Simulation summary

According to hybrid DFT (HSE06), Ti2NiPd [P4mm, tetragonal] has a wavenumber of the lowest-lying optical phonon at the Brillouin zone centre (negative if imaginary) of 134.8 cm^-1.